| Compound | Space group | lab value | Theory | Bulk modulus [GPa] |
|---|---|---|---|---|
| Sc6In2O | Fm-3m | - | r2SCAN+rVV10 | 84 |
| TlHg4Se5 | R3m | - | r2SCAN meta-GGA | 45 |
| BaSrNiWO6 | F-43m, no. 216 | - | r2SCAN+U+rVV10 | 156 |
| Dy5S4 | R-3m, no. 166 | - | r2SCAN meta-GGA | 88 |
| PtAu2Sn4 | R-3m, no. 166 | - | r2SCAN+rVV10 | 95 |
| Y4SiSe3 | I4/mmm | - | r2SCAN meta-GGA | 79 |
| Sc2Co3Ge5 | Cmc21, no. 36 | - | DFT (PBEsol) | 139 |
| Lu2MoTc3 | P63/mmc, no. 194 | - | r2SCAN meta-GGA | 182 |
| MnPd2Al4 | R-3m, no. 166 | - | r2SCAN meta-GGA | 129 |
| CaTe | F-43m | CaTe (rock-salt, Fm-3m): bulk modulus 42 GPa | r2SCAN+rVV10 | 28 |
| samarium scandate | Pnma, no. 62 | - | r2SCAN+rVV10 | 182 |
| CsDyCdTe3 | Cmcm, no. 63 | - | r2SCAN+rVV10 | 22 |